Simulation summary

ordered Cs₁.₅Na₀.₅ZnSn (Pm); DFT (r2SCAN); abs(C_Q) for Zn 37.4 MHz; maximum zinc nuclear quadrupole resonance (NQR) frequency 11.1 MHz
GaIr₂Mg (P4/mmm); DFT (r2SCAN); per-atom electron population of the occupied Ir(5d) states 8.3; normalized first moment of the occupied Ir 5d projected density of states about E_F -2.50 eV; per-atom electron population of the occupied Ga(4s) states 1.1; normalized first moment of the occupied Ga 4s projected density of states about E_F -7.65 eV; per-atom electron population of the occupied Ga(4p) states 2.4; normalized first moment of the occupied Ga 4p projected density of states about E_F -4.21 eV
SnInSc₂ (P4/mmm); DFT (r2SCAN); average Bader volume of Sc 13.9 Å³; average Bader volume of In 29.2 Å³; average Bader volume of Sn 32.5 Å³
CoNiCuSe₄ (Imma); DFT (r2SCAN); plasma frequency 2.39 eV; root mean square (RMS) electron velocity on the Fermi surface 3.33 ×10⁵ m/s; product of electrical resistivity ρ and carrier mean free path λ 29.6 ×10⁻¹⁶ Ω m²; ω_p,min 2.20 eV; highest plasma frequency ω_p in any direction 2.62 eV; resistivity × MFP along the best axis 24.8 ×10⁻¹⁶ Ω m²
Zr6TiIn5 (P2/m); DFT (r2SCAN); average QTAIM charge of Zr 0.77 e; average QTAIM charge of Ti 0.49 e; average QTAIM charge of In -1.02 e
La₂CaSe₄ (P2/m); r²SCAN+rVV10; average QTAIM charge of Ca 1.51 e; average QTAIM charge of La 1.84 e; average QTAIM charge of Se -1.30 e
CaTlP₃O₉ (P6̄c2); DFT (r2SCAN); NN P–O separation 1.49 Å; NN Ca–O separation 2.32 Å; NN Tl–O separation 2.91 Å
C₃₂H₂₈Cu₂N₄O₁₂ (P1̄); hybrid DFT (HSE06); computed min. direct gap 4.01 eV
Al₃YSrO₇ (Cmm2); DFT (r2SCAN); electron effective mass 0.48 m0
SnPtRu₂Sc₄ (R3̄m); DFT (r2SCAN); real relative permittivity (n² − k²) at 633 nm 0.07; ε_2 at 633 nm 9.9
BiAu₂K₄Sb (Amm2); r²SCAN+rVV10; Pugh ratio (K/G) 2.27; P-wave velocity V_P 2.40 km/s; shear-wave speed c_s 1.27 km/s; average sound velocity 1.42 km/s; Debye temperature T_D 131 K; κ_L,min 0.26 W/m·K
ordered CaHf₀.₅Ti₀.₅As₂ (P2/m); DFT (r2SCAN); perceptual lightness L* 66; CIE a* 5; color parameter b* 0.00; CIELAB chroma C* 5
PuTl₄Cl₇ (C2/m); r²SCAN+rVV10; energy separation to the next valence band of the same spin 0.19 eV
Fe₂PbI₈ (C2/m); hybrid DFT (HSE06); largest absolute integrated magnetization in any Fe atomic sphere 3.86 Bohr magnetons; largest absolute integrated magnetization in any I atomic sphere 0.15 Bohr magnetons
h-BN-type ZnO (P63/mmc); DFT (r2SCAN); formation energy relative to the convex hull 59 meV per atom; cohesive energy E_c 3.73 eV/atom; ρ 5.97 g cm⁻³ [experiment: ZnO (P63mc): cohesive energy 3.7735 eV per atom (standard enthalpy of atomisation at 298 K); ZnO (zincite, P63mc): density 5.6 g/cm³]
MnCrV₂ (Fm3̄m); DFT (r2SCAN); V magnetic moment -1.40 Bohr magnetons; Cr magnetic moment 1.72 Bohr magnetons; Mn magnetic moment 2.09 Bohr magnetons
RaMg(CO3)2 (R-3m); DFT (r2SCAN); E_form -2.31 eV/atom
BiZn₂Sc₅ (I4/mcm); DFT (r2SCAN); magnetization M 0.00 μB per atom
La2Cu4AgAl3 (P-4m2); DFT (r2SCAN); La 5d partial density of states at the Fermi level per eV per La atom 1.23; La 4f partial density of states at the Fermi level per eV per La atom 0.091; Cu 3d partial density of states at the Fermi level per eV per Cu atom 0.14; Ag 4d partial density of states at the Fermi level per eV per Ag atom 0.083; Al 3p partial density of states at the Fermi level per eV per Al atom 0.80
Sr2MgRh4Ga3 (P-4m2); DFT (r2SCAN); average volume per atom 19.3 Å³/atom
Cu₂BiYSr₂O₇ (Ima2); r²SCAN+U; electric field gradient (EFG) V_zz at bismuth nuclei 38.6 ×10²¹ V/m²; asymmetry parameter η of the Bi EFG tensor 0.13; abs(C_Q) for Bi 394 MHz; maximum bismuth nuclear quadrupole resonance (NQR) frequency 65.6 MHz; electric field gradient (EFG) V_zz at copper nuclei -10.6 ×10²¹ V/m²; asymmetry parameter η of the Cu EFG tensor 0.02
Li3Ce2MnS6 (C2/m); DFT (r2SCAN); spin polarisation of the current 100 %
Na2ZnB2O5 (C2/c); r²SCAN shifted to the HSE06 gap; direct absorption edge (α = 1 μm⁻¹) 5.66 eV; computed offset of the absorption onset above the band gap 0.32 eV; direct absorption edge (α = 10 μm⁻¹) 7.16 eV; α_direct at λ = 589 nm 0.00 per μm; ideal PCE at 0.5 μm absorber thickness (direct transitions only) 0.0 %
C₁₃H₇CdNO₅ (P1̄); r²SCAN+rVV10; average Bader volume of N 11.7 Å³; average Bader volume of H 5.8 Å³; average Bader volume of Cd 15.2 Å³; average Bader volume of C 9.2 Å³; average Bader volume of O 15.9 Å³